{"compound": "BiCs2LiO4", "space_group": "P21/m", "method": "DFT-r2SCAN", "theoretical density [g/cm3]": 5.10, "formation energy with respect to competing phases [meV atom⁻¹]": 35, "cohesive energy per atom [eV atom⁻¹]": 3.52}
{"compound": "CuRbSe4Sm2", "space_group": "Cmcm", "method": "DFT-r2SCAN", "theoretical density [g/cm3]": 5.77, "formation energy with respect to competing phases [meV atom⁻¹]": -25}
{"compound": "Al2AsGaS3", "space_group": "Cm", "method": "r2SCAN+rVV10", "theoretical density [g/cm3]": 3.16, "formation energy with respect to competing phases [meV atom⁻¹]": 100, "cohesive energy per atom [eV atom⁻¹]": 4.18}
{"compound": "O8Ti3Zn2", "space_group": "C2/m", "expt.": "ZnTi1.5O4 (alloy, spinel, Fd-3m): density = 4.52 g/cm³ (X-ray density)", "method": "DFT-r2SCAN", "theoretical density [g/cm3]": 4.63, "formation energy with respect to competing phases [meV atom⁻¹]": 47, "cohesive energy per atom [eV atom⁻¹]": 5.83}
{"compound": "HgIn4Ni", "space_group": "Cmmm", "method": "DFT-r2SCAN", "theoretical density [g/cm3]": 8.61, "formation energy with respect to competing phases [meV atom⁻¹]": 37, "cohesive energy per atom [eV atom⁻¹]": 2.52, "total DOS at the Fermi energy [per eV per atom]": 0.22}
{"compound": "sodium hexafluoroarsenate(V) (NaAsF6)", "space_group": "R3", "method": "DFT-r2SCAN", "theoretical density [g/cm3]": 2.91, "formation energy with respect to competing phases [meV atom⁻¹]": 41, "cohesive energy per atom [eV atom⁻¹]": 3.70}
{"compound": "TlSe-type KInS2", "space_group": "I4/mcm", "method": "DFT-r2SCAN", "theoretical density [g/cm3]": 3.52}
{"compound": "LiAgBr2", "space_group": "P4/mmm", "method": "r2SCAN+rVV10", "theoretical density [g/cm3]": 5.05, "cohesive energy per atom [eV atom⁻¹]": 3.00}
{"compound": "GeSiTe2Zr2", "space_group": "P-4m2", "method": "r2SCAN+rVV10", "theoretical density [g/cm3]": 6.60, "formation energy with respect to competing phases [meV atom⁻¹]": 4, "cohesive energy per atom [eV atom⁻¹]": 5.22, "total DOS at the Fermi energy [per eV per atom]": 0.19}
{"compound": "Cs2F4OTi", "space_group": "P4mm", "method": "r2SCAN+rVV10", "theoretical density [g/cm3]": 3.99, "formation energy with respect to competing phases [meV atom⁻¹]": -8, "cohesive energy per atom [eV atom⁻¹]": 5.01}
{"compound": "iridium monoboride (IrB)", "space_group": "P-6m2", "method": "DFT-r2SCAN", "theoretical density [g/cm3]": 15.67, "formation energy with respect to competing phases [meV atom⁻¹]": 46, "cohesive energy per atom [eV atom⁻¹]": 6.87, "total DOS at the Fermi energy [per eV per atom]": 0.41}
{"compound": "Be2S3Zn", "space_group": "Cc", "method": "DFT-r2SCAN", "theoretical density [g/cm3]": 3.11, "formation energy with respect to competing phases [meV atom⁻¹]": 17, "cohesive energy per atom [eV atom⁻¹]": 4.11}
{"compound": "lithium tetrachlorogallate (LiGaCl4)", "space_group": "I-4", "method": "r2SCAN+rVV10", "theoretical density [g/cm3]": 2.43, "formation energy with respect to competing phases [meV atom⁻¹]": 6, "cohesive energy per atom [eV atom⁻¹]": 3.31}
{"compound": "BaIn2Pb2", "space_group": "I4/mmm", "method": "DFT-r2SCAN", "theoretical density [g/cm3]": 7.65, "formation energy with respect to competing phases [meV atom⁻¹]": 70, "cohesive energy per atom [eV atom⁻¹]": 2.88, "total DOS at the Fermi energy [per eV per atom]": 0.36}
{"compound": "CuNbP2", "space_group": "I-42d", "method": "DFT-r2SCAN", "theoretical density [g/cm3]": 4.54, "formation energy with respect to competing phases [meV atom⁻¹]": 473, "cohesive energy per atom [eV atom⁻¹]": 4.42, "total DOS at the Fermi energy [per eV per atom]": 0.20}
{"compound": "Bi4O13Re2", "space_group": "Pc", "method": "r2SCAN+rVV10", "theoretical density [g/cm3]": 7.59, "formation energy with respect to competing phases [meV atom⁻¹]": 18, "cohesive energy per atom [eV atom⁻¹]": 4.89}